compound; space group; case; functional; remark; result
TaScO4; Cmmm, orthorhombic; (001) in-plane biaxial strain of -0.8%; LDA; -; theoretical smallest direct gap 2.429 eV
Mo2CoNiP2; P-62m; -; PBE; -; "a 5.808 Å; c-axis length 7.562 Å; theoretical density 8.376 g cm⁻³; average nearest-neighbor distance ⟨dNN⟩ 2.284 Å; shortest P nearest-neighbour distance 2.191 Å; longest P–X distance (X = first-shell neighbor) 2.431 Å"
BiVO2F2; C2/c, monoclinic; -; PBE+U; -; "a 12.18 Å; b 5.100 Å; c-axis length 5.809 Å; lattice parameter β (conventional cell) 103.3 degrees"
HfBaO2Cl2; P4mm, tetragonal; -; PBEsol; -; average electron effective mass 0.76 m0
antiperovskite AlTi3N; -; (001)-plane biaxial strain: +1.5%, cell clamped out of plane; PBEsol; -; "average nearest-neighbor distance ⟨dNN⟩ 2.232 Å; shortest N nearest-neighbour distance 2.046 Å; longest N–X distance (X = first-shell neighbor) 2.076 Å"
Ni2GeSi; Pmn21; +3% biaxial strain in the (001) plane; PET-MAD-S 1.6 (machine-learned potential); -; "energy difference ΔE with respect to the unstrained lattice 13.49 meV/atom; average in-plane stress (σxx + σyy)/2 (tensile > 0) 5.407 GPa"
Sn2GePb5; Pmm2, orthorhombic; (001) in-plane biaxial strain of +2%; PBEsol; -; "near-Fermi-level density of states (DOS, window half-width ≈ 0.2 eV) 0.221 states/eV per atom; energy difference ΔE with respect to the unstrained lattice 3.213 meV/atom; average in-plane stress (σxx + σyy)/2 (tensile > 0) 0.698 GPa"
NiPtCoMn; Pmmm, orthorhombic; -; r2SCAN; doubtful; average electron speed at the Fermi level 4.755 10⁵ m/s
MnCdSe2; R3m, rhombohedral; -; PBE; -; largest local magnetic moment (spin contribution) 4.234 μ_B
Pt3VS8; P2/m, monoclinic; -; PBE+D3(BJ); -; magnetization M 0.10 μ_B/atom
NbTaTi2N4; Pmm2, orthorhombic; -; optB88-vdW; -; near-Fermi-level density of states (DOS, window half-width ≈ 0.2 eV) 0.410 states/eV per atom
KF; Fm-3m; +1.2% biaxial strain in the (111) plane; PBE+D3(BJ); -; "energy difference ΔE with respect to the unstrained lattice 0.533 meV/atom; average in-plane stress (σxx + σyy)/2 (tensile > 0) 0.589 GPa"
Ga2PSb; P3m1; -; PBE; -; E_f -0.20 eV per atom
LiPt7; Fm-3m, cubic; -; GFN1-xTB (tight binding); -; "polycrystalline shear modulus in the Voigt-Reuss-Hill approximation 27.75 GPa; Hill-averaged Young's modulus 79.13 GPa; single-crystal elastic constant C11 219.4 GPa; single-crystal elastic constant C12 156.0 GPa; single-crystal elastic constant C44 25.41 GPa; Voigt-Reuss-Hill Poisson ratio ν_VRH 0.425"
W2MoReSeS7; -; sheet; PBEsol; -; magnetization M 0.06 μ_B/atom
Pt2GeSi; Pmc21, orthorhombic; (001) in-plane biaxial strain of +3%; PBE; -; "near-Fermi-level density of states (DOS, window half-width ≈ 0.2 eV) 0.309 states/eV per atom; energy difference ΔE with respect to the unstrained lattice 17.40 meV/atom; average in-plane stress (σxx + σyy)/2 (tensile > 0) 5.644 GPa"